r²SCAN predicts that vacancy-mediated W diffusion on the Hf sublattice in hafnium oxide HfO2 in Pca2_1, no. 29 (path: the lowest for long-range travel along one line, charge -2) (remark: not checked against measurements) has a migration energy of 2.92 eV.

RPBE predicts that diffusion of the Si self-interstitial along the (101) twin boundary in C54 TiSi2 (with a the shortest axis and c the longest) (remark: not checked against measurements) has a migration barrier along [010] of 0.35 eV.

RPBE on r2SCAN geometries gives vacancy-mediated Mo diffusion in tantalum nitride Ta4N3 in I4/mmm, no. 139 (alloy with ordered site occupancy, diffusing atom at a Ta lattice site, forming a pair with a missing Ta atom) (remark: not checked against measurements; activation energies built on it missed their lab check) a migration energy in the (001) plane of 4.34 eV, an upper bound on the 3D migration barrier of 4.73 eV and a highest saddle-point energy for solute jumps, relative to the most stable solute–vacancy pair of 3.03 eV.

GGA-PBEsol gives O_i diffusion in CuAu-I ordered In0.5Ga0.5As (an ordered alloy, path: the lowest for long-range travel within one plane, charge 0) (remark: not checked against measurements) a migration energy of 1.21 eV.

RPBE on r2SCAN geometries gives W migration by the interstitial mechanism in Ti2CN in I41/amd (an ordered alloy) (remark: not checked against measurements) a migration energy along [100] of 1.02 eV, a migration energy for three-dimensional diffusion of 1.24 eV, a solution energy at the highest saddle point, relative to bulk W of 10.96 eV, a ΔE (true interstitial − most stable form, on a host atom's site) of 0.00 eV and a direct interstitial hopping barrier (no intermediate substitutional configuration) of 1.24 eV.

RPBE gives diffusion of the Al vacancy along the coincidence interface of Al3Sc(111) with Ti(0001) (matched at 1:4 surface cells, rotated by 0°, Ti strained by -1.6% and -1.6%) (remark: the same calculation in r2SCAN missed its lab check; an idealized interface) a migration barrier along [10-1] of 0.98 eV, a migration barrier along [-12-1] of 0.98 eV, a lowest activation energy for migration along the boundary minus that in the bulk of 0.08 eV and a migration barrier in the easiest direction minus the bulk's, plus the segregation energy of 0.35 eV.

GGA-PBEsol gives He migration by the interstitial mechanism in Rh in Fm-3m (path: the lowest for long-range travel) a migration energy of 0.21 eV.

RPBE gives diffusion of the Al vacancy along the coincidence interface of Al-terminated θ-CuAl2(001) with TiN(001) (commensurate 1:4 interface supercell, rotated 0°, TiN strained 0.3%/0.3%) (remark: the same calculation in r2SCAN missed its lab check; an idealized interface) a migration barrier along [010] of 0.46 eV, a migration barrier along [-100] of 0.46 eV, a lowest activation energy for migration along the boundary minus that in the bulk of -0.05 eV and a migration barrier in the easiest direction minus the bulk's, plus the segregation energy of -0.44 eV.

DD-r2SCAN gives P migration by the interstitial mechanism in 4H-SiC in P63mc (path: the lowest for long-range travel within one plane, charge -1) (remark: not checked against measurements) a migration energy of 1.33 eV.

r²SCAN gives Zn_i diffusion in cubic BN (path: the lowest for long-range travel, charge +2) (remark: not checked against measurements) a migration energy of 1.47 eV.

HSE predicts that Cu_i diffusion in monoclinic O2Zr (path: the lowest for long-range travel, charge +2) (remark: not checked against measurements) has a migration energy of 3.14 eV.

GGA-PBEsol gives the Si atom adsorbed on the Si-terminated C49-HfSi2(021) surface (surface reconstruction not considered) (remark: the same calculation in r2SCAN missed its lab check on pure metals' adatoms; another, rearranged cut of this plane is lower; this ideal face wouldn't be stable in equilibrium) a migration barrier along [100] of 0.19 eV and an ETS − E(lowest metastable state) on the migration path along [100] of 0.09 eV.

RPBE predicts that interstitial Pd in Pd2Al3 in P-3m1 (remark: the same calculation in r2SCAN missed its lab check on diffusion in compounds) has a migration barrier perpendicular to the c axis of 1.86 eV and a Q⊥c (formation plus migration), stoichiometric crystal at 300 °C of 2.36 eV.

RPBE gives a vacant Si site (Va_Si) in yttrium silicide YSi in Cmcm, no. 63 (remark: the same calculation in r2SCAN missed its lab check on diffusion in compounds) a migration energy along the c axis of 0.82 eV and an activation enthalpy for diffusion parallel to c, ΔHf + ΔHm, at stoichiometry and 300 °C of 2.75 eV.

r²SCAN predicts that N_i diffusion in corundum (Al2O3) (path: the lowest for long-range travel, charge +3) (remark: depends on the cell's size; not checked against measurements) has a migration energy of 2.94 eV, an activation volume for migration (positive when the barrier increases with pressure) of 5.0 Å^3, a dE_m/dε for in-plane biaxial strain, (001) plane (ε > 0 in tension) of -358 meV/%, a minimum strain derivative of the migration barrier over orientations, uniaxial stress along [100] (tensile strain positive) of -188 meV/% and a maximum strain derivative of the migration barrier over orientations, uniaxial stress along [100] (tensile strain positive) of -34 meV/%.

RPBE on r2SCAN geometries gives Ru migration by the vacancy mechanism in Os in P63/mmc (on Os's site, paired with a vacancy of Os) (remark: not checked against measurements) a migration energy in the (001) plane of 3.00 eV, an upper bound on the 3D migration barrier of 3.15 eV, a highest saddle-point energy for solute jumps, relative to the most stable solute–vacancy pair of 2.72 eV and a solute–vacancy binding energy (positive = attractive) of 0.04 eV.

RPBE gives diffusion of the Si self-interstitial along the (110) twin boundary in MnP-type NiSi (remark: not checked against measurements; the defect's lowest form includes an antisite, and might come apart) a migration barrier along [001] of 1.19 eV.

GGA-PBEsol predicts that diffusion of the Mo vacancy along the coincidence interface of tetragonal MoSi2(110) with Si-terminated 3C-SiC(111) (commensurate 4:9 interface supercell, rotated 0.1°, SiC strained -2%/-2.3%) (remark: the same calculation in r2SCAN missed its lab check; an idealized interface; may depend on the cell's width) has a migration barrier along [-111] of 3.91 eV, an Em in the plane, perpendicular to [-111] of 4.09 eV, a lowest activation energy for migration along the boundary minus that in the bulk of -1.71 eV and a migration barrier in the easiest direction minus the bulk's, plus the segregation energy of -3.02 eV.

r²SCAN predicts that Na migration by the interstitial mechanism in WSi2 in I4/mmm (remark: not checked against measurements) has a migration energy in the (001) plane of 2.20 eV and an upper bound on the 3D migration barrier of 3.53 eV.

r²SCAN gives Cu_i diffusion in titanium nitride TiN in Fm-3m, no. 225 (remark: not checked against measurements) a migration energy for three-dimensional diffusion of 1.20 eV and a solution energy at the highest saddle point, relative to bulk Cu of 8.93 eV.

GGA-PBEsol predicts that a vacant Ru site on the Ru/Si-terminated (211) facet of RuSi (structure type CsCl) (surface reconstruction not considered) (remark: the same calculation in r2SCAN missed its lab check on pure metals' adatoms; this ideal face wouldn't be stable in equilibrium) has a migration barrier along [01-1] of 2.43 eV.

RPBE on r2SCAN geometries gives vacancy-mediated Rh diffusion in CuAl2 intermetallic in I4/mcm, no. 140 (on the Al sublattice, in a pair with one Al vacancy) (remark: not checked against measurements; activation energies built on it missed their lab check) a migration energy for three-dimensional diffusion of 0.78 eV and a highest saddle-point energy for solute jumps, relative to the most stable solute–vacancy pair of 0.78 eV.

RPBE on r2SCAN geometries predicts that Al migration by the vacancy mechanism in ZrN in Fm-3m (on N's site, paired with a vacancy of N) (remark: not checked against measurements; activation energies built on it missed their lab check) has a migration energy for three-dimensional diffusion of 2.43 eV and a highest saddle-point energy for solute jumps, relative to the most stable solute–vacancy pair of 2.43 eV.

RPBE predicts that a vacant Si site on the Si/Zr-terminated (101) facet of Zr2Si (structure type CuAl2) (bulk-terminated, minimum-surface-energy termination) (remark: the same calculation in r2SCAN missed its lab check on pure metals' adatoms; uses lower magnetic states in which it wasn't relaxed; this ideal face wouldn't be stable in equilibrium; the path runs obliquely to this direction) has a migration barrier along [-1-11] of 1.99 eV, a sum of formation and migration energies for diffusion along [-1-11], stoichiometric composition at 300 °C of 3.25 eV, an Em⊥, migration barrier perpendicular to the [-1-11] direction of 1.99 eV and a sum of formation and migration energies for diffusion across [-1-11], stoichiometric composition at 300 °C of 3.25 eV.

GGA-PBEsol gives diffusion of the interstitial H along the Σ3 (112)[1-10] symmetric tilt grain boundary in CsCl-type NiAl (remark: not checked against measurements) a migration barrier along [1-10] of 0.75 eV, a migration barrier along [11-1] of 0.81 eV, a lowest activation energy for migration along the boundary minus that in the bulk of 0.19 eV and a migration barrier in the easiest direction minus the bulk's, plus the segregation energy of -0.14 eV.

r²SCAN predicts that diffusion of the Ti vacancy along the coincidence interface of C54 TiSi2(001) with Ru(0001) (matched at 1:3 surface cells, rotated by 29.9°, Ru strained by 2% and 1.4%, with a the shortest axis and c the longest) (remark: this method missed its lab check; an idealized interface) has a migration barrier along [110] of 2.40 eV, an Em in the plane, perpendicular to [110] of 2.44 eV, a lowest activation energy for migration along the boundary minus that in the bulk of -1.45 eV and a migration barrier in the easiest direction minus the bulk's, plus the segregation energy of -2.60 eV.

GGA-PBEsol predicts that Si_i diffusion in bixbyite In2O3 in Ia-3, no. 206 (path: the lowest for long-range travel, charge +4) (remark: not checked against measurements) has a migration energy of 2.07 eV, an activation volume for migration (positive when the barrier increases with pressure) of -6.6 Å^3, a biaxial strain sensitivity of the activation energy for migration, (001) plane, tension positive, signed minimum over orientations of -59 meV/%, a dE_m/dε for in-plane biaxial strain, (001) plane (ε > 0 in tension, max. over orientations) of 155 meV/%, a minimum strain derivative of the migration barrier over orientations, uniaxial stress along [110] (tensile strain positive) of -41 meV/% and a maximum strain derivative of the migration barrier over orientations, uniaxial stress along [110] (tensile strain positive) of 145 meV/%.

HSE predicts that H_i diffusion in β-Ga2O3 in C2/m, no. 12 (path: the lowest for long-range travel along one line, charge +1) (remark: not checked against measurements) has a migration energy of 0.38 eV, an activation volume for migration (positive when the barrier increases with pressure) of -2.8 Å^3, a dE_m/dε for in-plane biaxial strain, (001) plane (ε > 0 in tension) of 28 meV/% and a strain derivative of the migration barrier for uniaxial stress along [100] (tensile strain positive) of 17 meV/%.

RPBE on r2SCAN geometries gives Ni_i diffusion in molybdenum nitride MoN in Pnma, no. 62 (a > c > b) (remark: not checked against measurements; the perfect host can distort, which makes this less sure) a migration energy along [010] of 2.20 eV, a migration energy for three-dimensional diffusion of 2.54 eV and a solution energy at the highest saddle point, relative to bulk Ni of 6.67 eV.

r²SCAN gives diffusion of the Si self-interstitial along the (103)[010] symmetric tilt grain boundary in C11b MoSi2 (remark: not checked against measurements) a migration barrier along [010] of 0.47 eV, a migration barrier along [-301] of 1.94 eV, a lowest activation energy for migration along the boundary minus that in the bulk of 0.05 eV and a migration barrier in the easiest direction minus the bulk's, plus the segregation energy of -0.74 eV.

optB86b-vdW on r2SCAN geometries predicts that vacancy-mediated Ge diffusion in Al3Sc intermetallic in Pm-3m, no. 221 (on the Al sublattice, in a pair with one Al vacancy) (remark: not checked against measurements; activation energies built on it missed their lab check) has a migration energy for three-dimensional diffusion of 1.08 eV and a highest saddle-point energy for solute jumps, relative to the most stable solute–vacancy pair of 0.87 eV.

r²SCAN predicts that vacancy-mediated Si diffusion on the Sn sublattice in rutile O2Sn in P4_2/mnm, no. 136 (path: the lowest for long-range travel along one line, charge -4) (remark: not checked against measurements) has a migration energy of 2.37 eV.